We ran HSE06 on monoclinic NdTa3O9 (P21/m, monoclinic) (remark: 4f levels left out) and found that its calculated bandgap is 4.8 eV. We ran HSE06 on hexagonal Ba2InAlO5 (P63/mmc, hexagonal) and found that its enthalpy of formation is -2.6 eV/atom. When Hf4Ta4Si9As3SeS3 (P4mm) is calculated with r²SCAN, the cell volume per atom is 16 Å3/atom. When rhombohedral Mg17V6O32 (R-3m, rhombohedral) is calculated with HSE06, the calculated direct gap E_g^dir is 4.02 eV, the ρ is 3.47 g/cm³ and the signed distance to the hull of all other phases (positive above) is 45 meV per atom. When trigonal TiO2 (P321, trigonal) is calculated with PBEsol, the ρ is 4.36 g/cm³ and the signed distance to the hull of all other phases (positive above) is 41 meV per atom. In experiments on TiO2 (tetragonal), the density is 4.24 g/cm³ (X-ray). When A-La2O3(01-11) surface is calculated with r²SCAN, the r²SCAN adsorption energy E_ads of molecularly adsorbed H2 is -0.09 eV. We ran r²SCAN+rVV10 on tetragonal PdAlTe2(1 0 2) surface (I-42d, tetragonal) and found that its electron work function is 5.2 eV. We ran r²SCAN on hexagonal MnInO3 (P63cm, hexagonal) and found that its bulk modulus is 187 GPa. When the (013) surface of MnP-type PdSi (Pnma) is calculated with r²SCAN+rVV10, the electron work function is 4.7 eV. When orthorhombic CoSc2HfO6 (Ibca, orthorhombic) is calculated with r²SCAN+U+rVV10, the calculated bandgap is 3.4 eV. We ran r²SCAN+rVV10 on orthorhombic BaLa2O4 (Cmc21, orthorhombic) and found that its enthalpy of formation is -3.4 eV/atom. We ran r²SCAN on orthorhombic MgCoSnO4 (Imma, orthorhombic) and found that its G is 69 GPa and its modulus of elasticity is 180 GPa. We ran r²SCAN on rhombohedral Sr3Ag9S8 (R3m, rhombohedral) and found that its cell volume per atom is 22 Å3/atom. When monoclinic Sc3IrV4O16 (C2/m, monoclinic) is calculated with r²SCAN+U, the ρ is 4.26 g/cm³ and the signed distance to the hull of all other phases (positive above) is 29 meV per atom. We ran r²SCAN on SiS2 (C2/c) and found that its bulk modulus is 18 GPa. When trigonal Ti10Cd2PbB16 (P3m1, trigonal) is calculated with r²SCAN, the calculated bandgap is 0.0 eV.